Compound  Symmetry  Theory  Energy relative to the fcc structure [meV/atom]
Ag  I4/mmm  GFN1-xTB (tight binding)  34.16